First-principles data

r²SCAN run on H interstitial in amorphous InGaZnO4 (cooling rate 270 K/ps), charge +1, hydroxyl O bonded to Zn at 1.98 and 1.99 Å and In at 2.13 Å, next O at 1.47 Å from H (remark: a learned potential made the glass; this method's wavenumbers just missed their lab check) finished: harmonic O-H stretching frequency = 2466 cm-1, d_O-H = 1.029 Å, Bader charge on H = 0.63 e